{"formula": "Nb2CAl MAX phase", "sg": "No. 194", "xc": "PBEsol", "average DOS within approximately ±0.2 eV of the Fermi level [states/eV per atom]": 0.395}
{"formula": "Sn2CdZnO4", "sg": "No. 123", "xc": "WC", "average DOS within approximately ±0.2 eV of the Fermi level [states/eV per atom]": 0.175}
{"formula": "Sn3C2Ge", "sg": "P3m1", "xc": "LDA", "remark": "doubtful: the k-mesh, or the interpolation on it, may be too coarse", "average DOS within approximately ±0.2 eV of the Fermi level [states/eV per atom]": 0.253}
{"formula": "ThPd2Ge2", "sg": "No. 139", "xc": "r²SCAN+SOC", "average DOS within approximately ±0.2 eV of the Fermi level [states/eV per atom]": 0.415}
{"formula": "Ni3Al4", "sg": "No. 166", "case": "+6.75% [0001]/[1-100] shear strain", "xc": "PBEsol", "average DOS within approximately ±0.2 eV of the Fermi level [states/eV per atom]": 0.561, "elastic strain energy [meV/atom]": 11.93, "shear stress [GPa]": 4.487}
{"formula": "Li2I3", "sg": "No. 167", "xc": "PBE", "average DOS within approximately ±0.2 eV of the Fermi level [states/eV per atom]": 0.962}
{"formula": "β′-TaRu", "case": "initial space group P4/mmm", "xc": "TPSS", "average DOS within approximately ±0.2 eV of the Fermi level [states/eV per atom]": 0.995, "average band velocity magnitude at E_F [10⁵ m/s]": 4.868}
{"formula": "LaTiO2Te", "sg": "No. 123", "xc": "r²SCAN+rVV10", "average DOS within approximately ±0.2 eV of the Fermi level [states/eV per atom]": 0.424}
{"formula": "PtCdSeTe", "sg": "P4/mmm", "case": "on the lattice of PtGeSeTe", "xc": "r²SCAN", "average DOS within approximately ±0.2 eV of the Fermi level [states/eV per atom]": 0.313}
{"formula": "WMoNi6", "sg": "No. 187", "xc": "PBE", "average DOS within approximately ±0.2 eV of the Fermi level [states/eV per atom]": 0.923}
{"formula": "TiPt3Si3Ge", "sg": "No. 6", "case": "+2% [010] uniaxial strain", "xc": "PBE", "average DOS within approximately ±0.2 eV of the Fermi level [states/eV per atom]": 0.539, "elastic strain energy [meV/atom]": 2.086, "uniaxial normal stress (compression negative) [GPa]": 2.186}
{"formula": "Ca2YCP", "sg": "P4/mmm", "xc": "LDA", "average DOS within approximately ±0.2 eV of the Fermi level [states/eV per atom]": 0.168}